## C-type Y₂O₃, Hf-on-Y substitution neighboring a Ca-on-Y substitution, charge +1, spin 1/2, on the Y site with 6 O at a mean 2.28 Å and the Y site with 6 O at a mean 2.28 Å, about C1 symmetry, nucleus: Hf with 6 O at 2.06 to 2.21 Å, part of the defect, 5.6 Å from the atom with the most spin
PBEsol on HSE06 geometries results
remark: the isotropic part lacks core polarization
isotropic hyperfine coupling constant of ¹⁷⁷Hf: -0.28 MHz
dipolar ¹⁷⁷Hf hyperfine coupling constant T (A∥ = a_iso + 2T): 0.01 MHz

## clean monoclinic HfO₂(001) surface, O atom (bonded to Ru, and to O and Hf of the surface) of intact adsorbed RuO4, surface concentration Γ = 0.95 nm⁻²
HSE06 ΔSCF on r²SCAN+rVV10 geometries results
remark: its lab check passed, but had no case like this; the surface is metastable, as it has a lower form; a bond of the surface opens; less sure, as electrons probably drifted into a level that the hole pulls down
O 1s binding energy (referenced to the vacuum level of the adsorbate-free surface, calibrated to one measured line): 539.18 eV
ΔE_B(O 1s) relative to the substrate line: 3.14 eV

## F diffusion toward the surface at the Si-terminated (021) face of C49-phase TiSi₂, axes a < c < b, 1.2 F atoms/nm², from its most stable site 2.37 to 4.73 Å deep to that up to 2.37 Å deep
RPBE + harmonic transition-state theory on rescaled rev-vdW-DF2 geometries and vibrations results
remark: not checked against measurements; the real surface would probably be partly covered by its own adatoms; metastable, as a structure with a displaced host atom lies lower; a lower route may have been missed; almost no barrier, so only a formal rate
log10 k (k in s⁻¹) at 200 °C: 13.0
log10 k (k in s⁻¹) at 300 °C: 13.0
log10 k (k in s⁻¹) at 400 °C: 13.0

## second transition state in the aqueous cleavage of the Si-H bond of Si(SiH3)F2-H (a cluster model of silicon) by water (helped by NH3), 3 further explicit waters, etchant at 1 mol/L, associative path; at this point: Si-H breaks and H transfer
B3LYP-D4/C-PCM results
Si–H distance to the leaving group: 1.949 Å
imaginary frequency (absolute value): 874 cm⁻¹

## hydroxylated bixbyite In₂O₃(111) with 3.4 bridging OH/nm², reaction O-H* + GaCl3 → O-GaCl2* + HCl (first ligand exchange), 1.78 nm² supercell
r²SCAN+rVV10 results
remark: not checked against measurements; other bonds change too
reaction energy ΔE, separated reactants → separated products: -1.12 eV
energy change from separated reactants to products still adsorbed on the surface: -1.30 eV
desorption energy of the gas-phase product: 0.18 eV

## diffusion of chlorine along the Σ3 (112)[11̄0] symmetrical tilt grain boundary in body-centered cubic tungsten
RPBE results
remark: the same calculation in r2SCAN missed its lab check; metastable, as the host can rebuild around the defect
energy of the Cl interstitial/interstitialcy relative to the lowest-energy Cl configuration there: 2.01 eV

## cubic ordered AlSb₀.₇₅As₀.₂₅ (space group P4̄3m), F-on-Sb substitution, ordered alloy, chemical potentials referenced to the elemental phases
r²SCAN+rVV10 with HSE06 band edges results
remark: not checked against measurements
defect formation energy with E_F halfway between the VBM and CBM: -2.09 eV
defect charge state q (E_F at midgap): 0.00 e

## amorphous In-Zn oxide (In:Zn = 1:2), O atom (bonded to 3 In and 1 Zn; to 3 In without the defect; 2.84 Å from the defect) at an O vacancy with one H 4.2 Å away (charge -1; as H on metal; the missing O was bonded to 2 In and 2 Zn; the metals nearest to the vacant site are In at 1.6 Å, Zn at 2.0 Å, Zn at 2.5 Å, In at 3.1 Å and Zn at 3.3 Å)
HSE06 on r²SCAN geometries results
remark: such values missed their lab check; a learned potential made the glass; it may ionize in a larger cell; metals trap two of the electrons, and in HSE06 such forms are almost never as stable as charge +1
¹⁷O C_Q: -2.53 MHz

## clean β-Ga₂O₃(010) slab, intact adsorbed hexafluoroacetylacetone (enol), surface concentration Γ = 0.73 nm⁻²
r²SCAN on r²SCAN+rVV10 geometries results
remark: the surface is metastable, as it has a lower form; at best metastable, as a reacted form is lower; a bond of the surface opens
ΔE_vac (adsorbate-covered minus adsorbate-free surface): -0.20 eV

## reaction SiCl₄* → SiCl₃* + Cl* on Ru/Si-terminated CsCl-type RuSi(110) with 6.2 CO per nm² preadsorbed, supercell area of 0.97 nm²
RPBE//rev-vdW-DF2 results
remark: DFT didn't follow the whole path
E_TS relative to the gas-phase reactant: 2.54 eV

## dissociation of adsorbed N(CH₃)₂ into adsorbed CH₃NCH₂ and H on Pt(111)
harmonic transition-state theory on RPBE//rev-vdW-DF2 results
log10(k_1/s⁻¹), forward step, T = 200 °C: 10.9
log10(k_1/s⁻¹), forward step, T = 300 °C: 11.3
log10(k_1/s⁻¹), forward step, T = 400 °C: 11.7
common logarithm of the rate constant of the back reaction in s⁻¹ per site, at 300 °C and unit coverages: 7.7

## Si(001)-(2×1):H surface (termination intact outside the sites involved), band of the twist of GeH2 bonded to two Ge (one mode per cell) at the reacting site after the step Ge2H6(g) → Ge2H5* + H* (at the two atoms of one dimer (bare Ge and bare Ge)), 2.4 nm² surface cell
r²SCAN+rVV10 results
remark: the product may have lower forms
portion of the band attributable to the stated motion: 69 %

## the reaction MoO2* → MoO* + O* on Si-terminated Mo5Si3(110)
RPBE//rev-vdW-DF2 results
remark: the saddle has no imaginary mode on a rigid slab
activation energy from the adsorbed reactant: 0.22 eV

## a free-standing (100) film of 6 cation layers cut from polar orthorhombic (Pca21) Hf0.5Zr0.5O2, polar axis c, Hf and Zr in alternate planes, 1×2 cell, bare, doped with 1 Ba for Hf and 1 O vacancy per 51 Å² cell, dopants in the middle layers
one-shot HSE06 on r²SCAN+rVV10 orbitals and geometries results
remark: not checked against measurements
Ba incorporation energy per Ba (rock-salt BaO in, monoclinic HfO₂ out): 1.567 eV per Ba

## reaction Si2H6* → 2 SiH3* on Co/Si-terminated CoSi(100) precovered with 0.6 iPr-dad per nm², 1.56 nm² cell, iPr-dad: 1,4-diisopropyl-1,4-diazabutadiene
optB88-vdW//rev-vdW-DF2 results
remark: not checked against measurements; it may split as it lands
energy of reaction with all species adsorbed separately: -0.27 eV

## gas-phase dissociation SbCl3(NHMe2) → SbCl3 + HNMe2
B2GP-PLYP-D3(BJ)//ωB97X-D3(BJ) results
remark: not checked against measurements
ΔE_diss(0 K): 0.65 eV

## cubic BAs (space group F4̄3m), constant hydrostatic P = 8 GPa, tension ∥ [111], other σ_ij relaxed, σ and ε referenced to the state under P alone
DFT (r2SCAN) results
enthalpy per atom at 15% tensile strain relative to zero strain: 268.8 meV atom⁻¹
enthalpy per atom at 17.5% tensile strain relative to zero strain: 342.7 meV atom⁻¹
enthalpy per atom at 18.8% tensile strain relative to zero strain: 379.3 meV atom⁻¹
enthalpy per atom at 20% tensile strain relative to zero strain: 414.7 meV atom⁻¹

## Cl loss from adsorbed RhCl₂ to give RhCl* and Cl* on the Al/Rh termination of RhAl(110) after preadsorption of 7.9 CH/nm², supercell area of 1.01 nm²
harmonic transition-state theory on optB88-vdW//rev-vdW-DF2 results
remark: the same calculation in rev-vdW-DF2 missed its lab check on clean surfaces' barriers; the surface itself rearranges; the barrier may be too high, as the path starts above the reactants' lowest state; the saddle has no imaginary mode on a rigid slab; the layer rearranges into a higher form than its reference, and a lower one may exist; the search may have missed a lower arrangement of the layer; the barrier may be too low, as DFT didn't follow the whole path
log10(k_1/s⁻¹), forward step, T = 200 °C: -2.3
log10(k_1/s⁻¹), forward step, T = 300 °C: 0.3
log10(k_1/s⁻¹), forward step, T = 400 °C: 2.1
common logarithm of the rate constant of the back reaction in s⁻¹ per site, at 300 °C and unit coverages: 2.2

## F-43m GaSb containing 2.7×10²⁰ cm⁻³ of Si_Sb defects (1.56% of Sb sites), neutral dopants in a periodic supercell, lattice constants fixed at the undoped r2SCAN+rVV10 values, without SOC
LAK on r²SCAN geometries results
remark: not checked against measurements
depth of E_F below the valence-band edge for rigid undoped-host bands with the same hole count: 0.164 eV
g(E_F) of the undoped host in the rigid-band model at equal hole concentration: 2.6e+21 per eV per cm³

## complex of two neighboring O_Se defects, one in each Se plane, in free-standing single-layer 2H-MoSe₂
r²SCAN+rVV10 results
lowest-energy charge state for a mid-gap Fermi level: 0.00 e

## Hf adatom on single-layer 1T-SnS₂
r²SCAN+rVV10 results
remark: may depend on the cell and k-mesh
shortest distance to an S atom at the most stable adsorption site: 2.37 Å
adatom z coordinate at its ground-state site, with the clean surface's topmost atom at z = 0: 0.60 Å
Bader partial charge at the energetically preferred site: 1.87 e
adatom local spin magnetic moment, magnitude, by Hirshfeld analysis at the energetically most favorable site: 0.05 μB

## gaseous [ZnBr2]2, name: zinc dibromide dimer
binary-encounter-Bethe (BEB) theory on G0W0 levels//ωB97X-D3(BJ) results
remark: not checked against measurements
σ_ion (total, electron impact, 12 eV): 0.820 Å²
σ_ion (total, electron impact, 15 eV): 4.08 Å²
σ_ion (total, electron impact, 20 eV): 9.10 Å²
σ_ion (total, electron impact, 30 eV): 15.6 Å²
σ_ion (total, electron impact, 50 eV): 20.5 Å²
σ_ion (total, electron impact, 70 eV): 21.3 Å²

## thermal ALD of CuAl2 on Al-terminated θ-CuAl2(001) from Cu(hfac)(cod), then AlI3, then H2, doses: 10 Pa for 2 s then 100 Pa for 10 s then 100 Pa for 10 s, with 5 s purges, cod: 1,5-cyclooctadiene, hfac: hexafluoroacetylacetonate
a mean-field microkinetic model on rev-vdW-DF2 (worse than guessing on published processes) results
remark: this model missed its lab check; the precursor already loosens a ligand as it lands; the model has no sink for the precursor's carbon, so any that stays limits growth; saturation is unsure, as dense layers rebuild the surface; no growth of CuAl2, with solid Al2O3 favoured; that may be false, as this functional puts deposition too far uphill; not yet steady
net growth per cycle (GPC) of Al at 300 °C: -0.032 atoms/nm²
net growth per cycle (GPC) of Cu at 300 °C: -0.013 atoms/nm²

## bare Mo(110), one impact of a neutral 25 eV Xe atom, incident along the normal, on a line that passes 0.87 Å from Mo at the top and 0.84 Å from Mo 2.1 Å below the top, slab at 0 K, depths below the host's highest atom, negative above it
r²SCAN molecular dynamics results
remark: one trajectory, not a mean
E_kin,proj(t = 1.3 fs): 25.05 eV
E_kin,proj(t = 11.6 fs): 25.07 eV
E_kin,proj(t = 22.3 fs): 25.03 eV
E_kin,proj(t = 33 fs): 24.57 eV
E_kin,proj(t = 44 fs): 20.67 eV
E_kin,proj(t = 54.6 fs): 9.44 eV